{"compound": "first transition state in the aqueous cleavage of the Ge-O bond of GeF3-OSi(OH)3 (a cluster model of a silicate of Ge) by acid hydrolysis with H3O⁺", "system": "3 further explicit waters, etchant at 1 mol/L, associative path; at this point: Ge-O forms and H transfer", "method": "ωB97M-V/SMD//B3LYP-D4", "Ge-O WBO (bond to leaving group)": 0.80, "IAO-derived charge of the germanium center [e]": 1.97, "IAO partial charge of the leaving oxygen atom [e]": -0.96, "Wiberg index for the partially formed Ge-O bond": 0.18}
{"compound": "α-cristobalite SiO2(101) with 4.9 single silanols per nm²", "system": "band of the Si-O stretch of OH bonded to Si (mixed with the motion of the slab's own bonds; 2 modes per cell) at the reacting site before the step O-HfBr3* + H → O-HfBr2* + HBr (earlier: HfBr4 binds at O-H and loses Br as HBr), 1.6 nm² cell", "method": "r2SCAN+rVV10", "remark": "not checked against measurements", "out-of-plane IR intensity per cell [km/mol]": 36}
{"compound": "m-HfO2", "system": "Ti substituting for Hf complexed with S substituting for O, charge +2, on the O site with 3 Hf at 2.04 to 2.14 Å", "method": "r²SCAN", "Bader charge of one Hf atom 3.9 Å from the defect center [e]": 2.65, "Bader charge of one O atom 4.8 Å from the defect center [e]": -1.32}
{"compound": "diffusion of the Ni self-interstitial in bulk Pnma NiSi", "method": "RPBE", "remark": "the same calculation in r2SCAN missed its lab check; a path might leave an antisite behind", "Em [eV]": 1.87}
{"compound": "the aqueous oxidation of the Si-Ge bond of SiH2-Ge on an edge of a ten-atom cage cut from silicon and capped with H, as on a (100) face, with Si elsewhere (a cluster model of SiGe) by H2O2", "system": "3 further explicit waters, etchant at 1 mol/L, multistep oxidation", "method": "ωB97M-V/SMD//B3LYP-D4", "remark": "this method missed its lab check", "Gibbs energy change ΔG for forming the prereaction complex from the separated reactants at 25 °C [kJ mol⁻¹]": 27.0, "free energy ΔG of the reaction intermediate referenced to infinitely separated reactants (adduct, 25 °C) [kJ mol⁻¹]": 100.9, "ΔG(TS2) vs. separated reactants, Ge–O bond forming, Si–Ge and O–O bonds breaking, 2 H transfers, T = 25 °C [kJ mol⁻¹]": 116.5, "Gibbs free energy change from the separated reactants to the product complex at 25 °C [kJ mol⁻¹]": -375.4}
{"compound": "InP(110)-supported Cu_6 cluster (bare support)", "system": "unreacted with the surface", "method": "PBEsol", "remark": "the same calculation in r2SCAN+rVV10 missed its lab check; may include a change of the surface itself; an atom lies within the surface; the two forms lie at unlike depths, so it's no preference of shape; rests on an intact structure that is metastable against reacting with the surface; the flat form isn't level", "heaped or upright minus flat-lying energy difference [eV]": 0.47}
{"compound": "decomposition of surface-bound C2H2 to 2 surface-bound CH fragments on the Ir(100) facet", "method": "r2SCAN+rVV10//rev-vdW-DF2", "remark": "the same calculation in rev-vdW-DF2 missed its lab check", "activation energy from the adsorbed reactant [eV]": 1.28, "Ea,app (from the gas-phase reactant) [eV]": -2.76}
{"compound": "zinc-blende ZnS", "system": "vanadium substituting for Zn, net spin 2 μB at charge +1 and 3 μB at charge 0", "method": "DD-r2SCAN", "mass-weighted atomic displacement between the relaxed +1 and 0 charge states [amu^½ Å]": 2.47, "max. atomic displacement, +1/0 [Å]": 0.24}
{"compound": "AlN", "system": "W substituting for Al, charge +1, spin 1, about C3v symmetry, nucleus: Al with 4 N at 1.89 to 1.91 Å, 3.26 Å from the atom with the most spin, mean of 3 alike", "method": "DD-PBE0 on HSE06 geometries", "remark": "the isotropic part lacks core polarization", "²⁷Al isotropic hyperfine coupling constant [MHz]": 9.66, "b(²⁷Al) = (A∥ − A_iso)/2 [MHz]": 1.01}
{"compound": "4H-SiC(0001) with one Si–OH bond at every outermost Si atom", "system": "band of the Si-O stretch of OH bonded to Si (mixed with the motion of the slab's own bonds; bend of OH bonded to Si; 7 modes per cell) at the reacting site after the step O-H* + MoO2Cl2 → O-MoO2Cl* + HCl, 1.0 nm² cell", "method": "PBEsol", "remark": "not checked against measurements; an idealized termination; the product may have lower forms; rough, from few k-points", "infrared intensity per cell, sum of the two in-plane polarizations [km/mol]": 320}
{"compound": "β-Si3N4(0001) (NH2: 6.0 nm⁻², NH: 6.0 nm⁻²)", "system": "band of the symmetric N-H stretch of NH2 bonded to Hf (2 modes per cell) at the reacting site after the step N-Hf(NH2)(NEtMe)2* + NH3 → N-Hf(NH2)2(NEtMe)* + HNEtMe (earlier: Hf(NEtMe)4 binds at N-H and loses NEtMe as HNEtMe, then NH3 replaces the grafted group's NEtMe with NH2, releasing HNEtMe), 1.5 nm² cell", "method": "PBEsol", "remark": "not checked against measurements; the product may have lower forms", "out-of-plane IR intensity per cell [km/mol]": 3.8}
{"compound": "an intermediate of the gas-phase ligand exchange Pt(CH2CHCH2)2 + SiH3N(CH3)2 → Pt(CH2CHCH2)(N(CH3)2) + SiH3CH2CHCH2", "system": "singlet, with both the old and the new bonds", "method": "ωB97M-V//ωB97X-D3(BJ)", "remark": "not checked against measurements", "enthalpy at 298 K with respect to the infinitely separated reactants [kJ mol⁻¹]": 44.2}